With DFT-r2SCAN, we obtain for Ti2SiC MAX phase(10-12) surface a surface energy per unit area of 2.41 J/m^2.
Calculations on Cu2CdSnTe2S2(31-1) surface (C2) with DFT-r2SCAN (remark: may be polar) yield a surface energy per unit area of 0.39 J/m^2.